| Formula | Space group | Theory | Result |
|---|---|---|---|
| Tl4Cu2Fe4O9 | C2 | r²SCAN | E_hull (compound itself excluded from the hull) 25 meV per atom |
| Mn(OH)Cl | Pmn2_1 | r2SCAN+U+rVV10 | E_hull (compound itself excluded from the hull) 31 meV per atom |
| FeV2SbO8 | Cmmm | r2SCAN+U | E_hull (compound itself excluded from the hull) 4 meV per atom |
| rubidium hexafluorotantalate | Fm-3m | r²SCAN | E_hull (compound itself excluded from the hull) 27 meV per atom |
| CsKTe | Pbca | r²SCAN | E_hull (compound itself excluded from the hull) 26 meV per atom |
| Ge2RuI6 | C2/m | r2SCAN+rVV10 | E_hull (compound itself excluded from the hull) 38 meV per atom |
| Sc2CF2 | R-3m | r2SCAN+rVV10 | E_hull (compound itself excluded from the hull) 21 meV per atom |
| RuOCl2F | P42/mnm | r2SCAN+rVV10 | E_hull (compound itself excluded from the hull) 31 meV per atom |
| BaBe2(BO3)2 | C2/m | r²SCAN | E_hull (compound itself excluded from the hull) 11 meV per atom |
| Li2MnS2 | I2_12_12_1 | r²SCAN | E_hull (compound itself excluded from the hull) 28 meV per atom |
| Pr10Si6O20(CN2)N4 | P1 | r²SCAN | E_hull (compound itself excluded from the hull) 35 meV per atom |
| IrZnGa | Fdd2 | r²SCAN | E_hull (compound itself excluded from the hull) 11 meV per atom; DOS at E_F 0.09 per eV per atom |
| Hf3Ga11 | P4/mmm | PBE | E_hull (compound itself excluded from the hull) 23 meV per atom |
| BaBeSi2O6 | P21 | r²SCAN | E_hull (compound itself excluded from the hull) 24 meV per atom |
| Ca2Cu3O4Cl2 | I4/mmm | r²SCAN | E_hull (compound itself excluded from the hull) 39 meV per atom |
| NaMn2HO2 | Cmc2_1 | r²SCAN | E_hull (compound itself excluded from the hull) 43 meV per atom |
| Cr3OsO8 | Pmmm | r²SCAN | E_hull (compound itself excluded from the hull) 46 meV per atom |
| NaCr2O4 | C2/m | PBE | E_hull (compound itself excluded from the hull) 37 meV per atom; cohesive energy 5.04 eV per atom; DOS at E_F 0.38 per eV per atom |
| antiperovskite Mn3IrN | - | r²SCAN | E_hull (compound itself excluded from the hull) -1 meV per atom; DOS at E_F 0.31 per eV per atom |
| MnCrTiO4 | P4_1 | r2SCAN+U | E_hull (compound itself excluded from the hull) 9 meV per atom |
| Ti3Ni3AlSi2 | P-62m | r²SCAN | E_hull (compound itself excluded from the hull) 39 meV per atom |
| PbTa(BF4)F6 | P1 | r2SCAN+rVV10 | E_hull (compound itself excluded from the hull) 40 meV per atom |
| AcPt2 | I41/amd | r²SCAN | E_hull (compound itself excluded from the hull) 17 meV per atom; DOS at E_F 0.44 per eV per atom |
| NaI7O18 | P3 | r2SCAN+rVV10 | E_hull (compound itself excluded from the hull) 38 meV per atom |